hydroxylated anatase TiO2(001) at a terminal OH coverage of 4.7 nm⁻², surface Ti atom (bonded to 5 O, and to O of the adsorbate; 1.5 Å below the adsorbate-free surface's top heavy atom) beside the adsorbed product of the step O-TiBr3* + H2O → O-TiBr2(OH)* + HBr (earlier: TiBr4 binds at O-H and loses Br as HBr), at a coverage of 0.78/nm² by r²SCAN ΔSCF on r²SCAN+rVV10 geometries (remark: its lab check passed, but had no case like this; the real surface's full reconstruction is left out; the product may have lower forms; less sure, as electrons probably drifted into a level that the hole pulls down; less sure for a transition metal in a compound) -> core-level Ti 2p3/2 binding-energy shift (relative to the substrate's own line) 0.07 eV, final-state (screening) part of the Ti 2p3/2 shift (relative to the substrate's own line) 0.09 eV